First-principles data

- monoclinic LaY₂Ni₄Ga₂ (space group No. 12): r2SCAN meta-GGA electrons per atom (filled shells, La 5d) 2.2, band centre from the Fermi level (filled shells, La 5d) -2.50 eV, electrons per atom (filled shells, La 4f) 0.2, band centre from the Fermi level (filled shells, La 4f) -1.82 eV, electrons per atom (filled shells, Y 4d) 2.1, band centre from the Fermi level (filled shells, Y 4d) -2.19 eV
- monoclinic Pd₆Pt₃Al (space group No. 11): r2SCAN meta-GGA electrons per atom (filled shells, Pd 4d) 9.3, band centre from the Fermi level (filled shells, Pd 4d) -2.85 eV, electrons per atom (filled shells, Pt 5d) 9.0, band centre from the Fermi level (filled shells, Pt 5d) -2.94 eV, electrons per atom (filled shells, Al 3p) 2.0, band centre from the Fermi level (filled shells, Al 3p) -4.13 eV
- tetragonal Ba₂MnNbO₆ (space group No. 139): r2SCAN+U electrons per atom (filled shells, O 2p) 5.1, band centre from the valence band top (filled shells, O 2p) -2.85 eV
- Ag3Ge5P6 (space group I-43m): r2SCAN meta-GGA electrons per atom (filled shells, Ag 4d) 9.8, band centre from the valence band top (filled shells, Ag 4d) -4.42 eV, electrons per atom (filled shells, Ge 4s) 1.4, band centre from the valence band top (filled shells, Ge 4s) -9.10 eV, electrons per atom (filled shells, Ge 4p) 2.5, electrons per atom (filled shells, P 3p) 3.6
- KNa2SbCl6 (space group R3): r2SCAN+rVV10 electrons per atom (filled shells, K 3p) 6.0, band centre from the valence band top (filled shells, K 3p) -11.95 eV, electrons per atom (filled shells, Sb 5s) 1.9, band centre from the valence band top (filled shells, Sb 5s) -6.84 eV, electrons per atom (filled shells, Sb 5p) 1.9, electrons per atom (filled shells, Cl 3p) 5.6
- LaInSn6 (space group P4/mmm): r2SCAN meta-GGA electrons per atom (filled shells, La 5d) 2.4, band centre from the Fermi level (filled shells, La 5d) -2.38 eV, electrons per atom (filled shells, La 4f) 0.2, band centre from the Fermi level (filled shells, La 4f) -1.32 eV, electrons per atom (filled shells, In 5s) 1.4, band centre from the Fermi level (filled shells, In 5s) -4.39 eV
- CsCl-type thorium monoselenide: r2SCAN meta-GGA electrons per atom (filled shells, Th 6d) 2.9, band centre from the Fermi level (filled shells, Th 6d) -2.89 eV, electrons per atom (filled shells, Th 5f) 0.5, band centre from the Fermi level (filled shells, Th 5f) -2.56 eV, electrons per atom (filled shells, Se 4p) 4.3, band centre from the Fermi level (filled shells, Se 4p) -4.76 eV
- cubic Ba₂CoTeO₆ (space group No. 225): r2SCAN+U electrons per atom (filled shells, Te 5p) 1.2, band centre from the valence band top (filled shells, Te 5p) -5.53 eV, electrons per atom (filled shells, O 2p) 5.2, band centre from the valence band top (filled shells, O 2p) -2.27 eV
- monoclinic Sc₆SbAs₂Se₃ (space group No. 12): r2SCAN meta-GGA electrons per atom (filled shells, Sc 3d) 1.9, band centre from the Fermi level (filled shells, Sc 3d) -3.16 eV, electrons per atom (filled shells, Sb 5s) 1.6, band centre from the Fermi level (filled shells, Sb 5s) -10.12 eV, electrons per atom (filled shells, Sb 5p) 4.0, band centre from the Fermi level (filled shells, Sb 5p) -3.08 eV
- tetragonal Ca₃ScGa₄ (space group No. 123): r2SCAN meta-GGA electrons per atom (filled shells, Sc 3d) 1.8, band centre from the Fermi level (filled shells, Sc 3d) -1.87 eV, electrons per atom (filled shells, Ga 4s) 1.5, band centre from the Fermi level (filled shells, Ga 4s) -6.03 eV, electrons per atom (filled shells, Ga 4p) 2.6, band centre from the Fermi level (filled shells, Ga 4p) -1.77 eV
- Sr5Sb2OS (space group P4/mmm): r2SCAN+rVV10 electrons per atom (filled shells, S 3p) 5.4, band centre from the valence band top (filled shells, S 3p) -2.51 eV
- triclinic C₁₆H₂₀CoMo₆N₆O₂₂ (space group No. 2): r2SCAN+rVV10 electrons per atom (filled shells, O 2p) 4.8, band centre from the valence band top (filled shells, O 2p) -3.94 eV, electrons per atom (filled shells, N 2p) 3.2, band centre from the valence band top (filled shells, N 2p) -6.42 eV, electrons per atom (filled shells, H 1s) 0.5, band centre from the valence band top (filled shells, H 1s) -7.40 eV